DFT results

Task: estimate the r2SCAN+rVV10 result for a rearranged, otherwise clean β-Ga$_{2}$O$_{3}$(010) slab with HBr adsorbed at an areal density of 0.7 nm⁻² (simulation cell with a 1.37 nm² cross-section parallel to the surface).
Answer: Q$_{Bader}$ (mean) of added Br bound to 1 Ga -0.55 e and mean Br-Ga bond length for added bromine bonded to 1 Ga 2.333 Å